DFT results

With LAK ΔSCF on r2SCAN geometries, we obtain for an O atom (neighbours Ga at 1.83 Å (which has 4 O), Ga at 1.85 Å (4 O), Zn at 1.96 Å (4 O)) in amorphous gallium-zinc oxide (2:1 Ga:Zn) (defect-free, melt-quenched sample 8) (remark: not checked against measurements; a learned potential made the glass) a core-level O 1s binding-energy shift (relative to its element's mean in the defect-free film) of 0.11 eV.
With r²SCAN, we obtain for Sb on Si's site near the interface of pseudomorphic Si0.75Ge0.25 on Si(001) (2.0 Å into the Si from interface 1, at a site bonded to 4 Si, Fermi level at the VBM of Si0.75Ge0.25, against rhombohedral Sb and Si) (remark: one site in one model; not checked against measurements) a formation energy (charge +1) of 0.60 eV.
With r2SCAN+rVV10//rev-vdW-DF2, we obtain for SiCl2CH3 adsorbed on Si/Ti-terminated C54-TiSi2(131) (axes a < b < c) (remark: the same calculation in rev-vdW-DF2 missed its lab check; some starts fell apart, so it may be short-lived) a formation energy (against CH4(g), SiH4(g), HCl(g) and H2(g)) of -3.46 eV.
With r2SCAN on r2SCAN+rVV10 geometries, we obtain for a C atom (in C2H8NSi; bonded to 3 H and C) of the adsorbed product of the step O-SiH2(NEt2)* → O-SiH2(NHEt)* + CH2=CH2 (earlier: SiH2(NEt2)2 binds at O-H and loses NEt2 as HNEt2) on amorphous SiO₂ with 4.1 OH groups/nm² (adsorbed at a surface density of 0.69 × 10¹⁴ per cm²) (remark: one small patch, and a learned potential made the glass; the surface is metastable, as it has a lower form; the product may have lower forms) a Bader charge of C (ground state) of 0.02 e, a Bader charge of C (with the core hole, counting its charge) of -1.12 e and an adsorbate's gain of Bader electrons with the core hole (which overstates the charge transfer) of 0.07.
With r²SCAN, we obtain for a Zn atom (bonded to 4 O; 3.32 Å from the defect) at an O vacancy holding one H (charge -1; as H on metal; the missing O was bonded to 1 In and 2 Zn; nearest metals Zn at 1.6 Å, Zn at 1.8 Å, In at 1.8 Å, Zn at 2.8 Å and In at 2.9 Å) in amorphous In-Ga-Zn oxide (In:Ga:Zn = 1:1:4) (remark: such values missed their lab check; a learned potential made the glass; metals trap two of the electrons, and in HSE06 such forms are almost never as stable as charge +1) a quadrupole coupling C_Q of ⁶⁷Zn of 15.1 MHz and a field-gradient asymmetry η of 0.54.
With PBEsol on r2SCAN geometries, we obtain for an Zn atom occupying an Cu site in amorphous Cu₅₀Zr₅₀ (averaged over sites) (remark: not checked against measurements; a learned potential made the glass; some hops end in hardly any well; only 1 site gave a value; sites were chosen for an easy hop of the host's atom) a barrier to hop into a neighbouring Cu vacancy of 0.31 eV.
With PBEsol, we obtain for a single Ir adatom on Mo(100) an energy change on exchange with a surface atom of -0.291 eV.
With HSE06-D3(BJ)//r2SCAN+rVV10, we obtain for the reaction Zr* + 4 F* + 2 HNMe2(g) → Zr vacancy + ZrF2(NMe2)2(g) + 2 HF(g) at a top Zr atom (originally bonded to 6 F) on amorphous-phase ZrF₄ (surface area of 1.39 nm² per cell) (remark: r2SCAN+rVV10 missed its lab check on which materials etch; one site of one small amorphous model) an overall reaction energy per atom removed of 4.92 eV.
Calculations on diffusion of the pair of substitutional Cl and a vacancy on Al sites along the Σ11 (113)[1-10] symmetric tilt grain boundary in L12 Al3Sc with r²SCAN (remark: not checked against measurements; a lower path may exist) yield a migration barrier (along [1-10]) of 1.84 eV, a migration barrier (along [33-2]) of 2.10 eV, a migration barrier in the easiest direction minus the bulk's of 0.24 eV and a migration barrier in the easiest direction minus the bulk's, plus the segregation energy of -0.84 eV.
With r²SCAN, we obtain for Hf on Ge's site next to Si on Ge's site in α-quartz GeO2 (space group P3121) (charge 0) (remark: such values missed their lab check) an initial-state Ge 2p binding-energy shift from the perfect crystal (one atom 4.3 Å from the defect's centre) of -0.17 eV, an initial-state Ge 2p binding-energy shift from the perfect crystal (one atom 4.6 Å from the defect's centre) of -0.01 eV and an initial-state O 1s binding-energy shift from the perfect crystal (one atom 4.6 Å from the defect's centre) of -0.09 eV.
With rev-vdW-DF2, we obtain for CH₃CHCH₂* → CH₃CHCH* + H* on Ir(100) (remark: this method missed its lab check) an activation barrier from the adsorbed reactant of 0.35 eV and an energy of the transition state relative to the gas-phase reactant of -1.34 eV.
With r2SCAN+rVV10, we obtain for the reaction N-Ti(NH2)2(NMe2)* + NH3 → N-Ti(NH2)3* + HNMe2 (co-reactant's ligand exchange; following N-H* + Ti(NMe2)4 → N-Ti(NMe2)3* + HNMe2 and then N-Ti(NMe2)3* + NH3 → N-Ti(NH2)(NMe2)2* + HNMe2 and then N-Ti(NH2)(NMe2)2* + NH3 → N-Ti(NH2)2(NMe2)* + HNMe2; the grafted Ti is bonded to one NH of the surface) on β-Si3N4(0001) with 6.0 NH2 and 6.0 NH per nm² (1.50 nm² cell) (remark: not checked against measurements) an adsorption energy before reaction (negative if bound) of -0.53 eV, a reaction energy (from the separated reactants to the separated products) of 0.31 eV, a reaction energy (from the separated reactants to the adsorbed products, before desorption) of 0.09 eV and a desorption energy of the gaseous product of 0.22 eV.
Calculations on a Ga vacancy near the GaN(0001)/Al₂SiO₅ interface (d = 3.5 Å from interface 1 into GaN, (0001) Ga-face of GaN abutting Al₂SiO₅, NN: 4 N) with HSE06 (remark: one site in one model; this method missed its lab check) yield an effective correlation energy U (charge -1) of 0.34 eV and an effective correlation energy U (charge -2) of 0.54 eV.
Calculations on the band of the bend of NH bonded to Al and Si (one mode per cell) at the reacting site after the step N-H* + SiMe3(NMe2) → N-SiMe3* + HNMe2 on AlN(10-10), with one NH2 on each top Al and one H on each top N (0.9 nm² cell) with rev-vdW-DF2 (remark: not checked against measurements; the product may have lower forms) yield an infrared intensity (per cell, field normal to the surface) of 37 km/mol.
With RPBE on r2SCAN geometries, we obtain for an Os(Al) center in CuAl₂ (copper dialuminide) (space group I4/mcm) (remark: not checked against measurements) a solution energy (against bulk Os and bulk Al) of 0.82 eV.
With HSE06, we obtain for the Se(As)-Hᵢ associate in zinc-blende gallium arsenide (spin magnetic moments of 0 and 1 μB in charge states +2 and +1, respectively, metastable in charge state +1) (remark: one charge is never the lowest (negative U); the pair isn't bound at some charges; such values missed their lab check) a relaxation energy (charge +2, from the geometry of charge +1) of 0.38 eV, a Huang Rhys factor (charge +2, from the geometry of charge +1) of 20, an effective phonon energy (charge +2, along the +2/+1 configuration coordinate) of 19 meV, a relaxation energy (charge +1, from the geometry of charge +2) of 0.30 eV, a Huang Rhys factor (charge +1, from the geometry of charge +2) of 18 and an effective phonon energy (charge +1, along the +2/+1 configuration coordinate) of 16 meV.
With r²SCAN, we obtain for an O atom (of a hydroxyl; neighbours Ga at 1.92 Å (which has 4 O), Zn at 2.12 Å (4 O), Zn at 2.34 Å (5 O); H at 0.974 Å; 0.97 Å from the defect) at interstitial H (charge -1; as a hydroxyl; nearest metals Zn at 2.5 Å, Ga at 2.5 Å, Zn at 2.6 Å, Zn at 2.7 Å and Zn at 3.0 Å) in amorphous gallium-zinc oxide (1:2 Ga:Zn) (remark: such values missed their lab check; a learned potential made the glass; metals trap two of the electrons, and in HSE06 such forms are almost never as stable as charge +1; includes a lasting rearrangement of the glass) a quadrupole coupling C_Q of ¹⁷O of -6.26 MHz and a field-gradient asymmetry η of 0.51.
With RPBE on r2SCAN geometries, we obtain for B on Ti's site in amorphous Ti38B25N37 (mean over sites) (remark: not checked against measurements; a learned potential made the glass; some hops don't start from their lowest state; some hops differ from the host atom's; sites were chosen for an easy hop of the host's atom) a binding energy to a neighbouring Ti vacancy (positive if they attract) of 0.40 eV and an activation energy of the vacancy hop relative to Ti's own (barrier difference less binding) of -0.52 eV.
Calculations on an Au(Al) center in ordered In₀.₂₅Al₀.₇₅As (space group P-43m) (atomically ordered alloy) with r²SCAN yield a distance from the Au atom to its nearest neighbour, As (charge +1) of 2.52 Å, a displacement of the Au atom from the lattice site (charge +1) of 0.08 Å, a distance from the Au atom to its nearest neighbour, As (charge -1) of 2.54 Å, a displacement of the Au atom from the lattice site (charge -1) of 0.01 Å, a distance from the Au atom to its nearest neighbour, As (charge -2) of 2.53 Å and a displacement of the Au atom from the lattice site (charge -2) of 0.03 Å.
With HSE06 ΔSCF on r2SCAN geometries, we obtain for the Ga(Si)-Ti(Si) associate in 4H-silicon carbide (space group P6₃mc) (4H polytype, charge -1, on the Si site with 4 C at 1.89 to 1.90 Å and the Si site with 4 C at 1.88 to 1.89 Å, atom: C with 2 Si at 1.83 Å, 1 Ti at 1.97 Å and 1 Ga at 2.01 Å, 2.0 Å from the defect) (remark: such values missed their lab check) a core-level C 1s binding-energy shift (relative to the same site in the perfect crystal) of -1.26 eV and a core-level C 1s binding-energy shift (relative to the mean over C's sites in the perfect crystal) of -1.23 eV.
With r²SCAN, we obtain for Nb (space group Im-3m) (in shear on (112) along [11-1], other stresses relaxed) (remark: the structure may change to another form before the highest stress; past the first instability in r2SCAN) a strain energy (at 31.5% shear strain) of 206.6 meV/atom, a strain energy (at 35% shear strain) of 257.3 meV/atom, a strain energy (at 38.5% shear strain) of 310.8 meV/atom, a strain energy (at 42% shear strain) of 366.5 meV/atom, a strain energy (at 43.8% shear strain) of 393.8 meV/atom and a strain energy (at 45.5% shear strain) of 414.6 meV/atom.
With HSE06 ΔSCF on r2SCAN+rVV10 geometries, we obtain for a C atom (bonded to O and 2 C) of intact adsorbed acetone on fluorinated monoclinic HfO₂(-111) with a surface F density of 18.3 × 10¹⁴ cm⁻² (adsorbed at a surface density of 0.76 × 10¹⁴ per cm²) (remark: its lab check passed, but had no case like this; the surface is metastable, as it has a lower form; a bond of the surface opens; less sure, as electrons probably drifted into a level that the hole pulls down) a core-level C 1s binding energy (from the vacuum level of the adsorbate-free surface, calibrated to one measured line) of 295.37 eV.
Calculations on the reaction Si-O + H2 → Si-H + H-O of one molecule with one Si-O bond in amorphous phase of Zn₂SiO₄ (one bond selected for low product energy, r = 1.65 Å, CN(attacked Si) = 4 O, CN(leaving O) = 1 Si + 2 Zn, angles to the bond at the leaving atom 91° and 111°) with rev-vdW-DF2 on r2SCAN+rVV10 geometries (remark: barely checked against measurements; a learned potential made the glass; other bonds change too; probably about 0.2 eV too low, to judge by coupled cluster on molecules; the search is unsure in glasses with a metal; reducing the cations instead may be far more favourable) yield a transition-state energy (relative to the free gas and the empty glass) of 2.11 eV and an activation barrier (from the molecule's lowest state beside the bond) of 1.87 eV.
With r2SCAN+rVV10, we obtain for one Pb atom on free-standing monolayer 1H-WS2 with two neighbouring S vacancies in the upper face (at the transition state for passing through) a deformation energy of the sheet of 7.91 eV.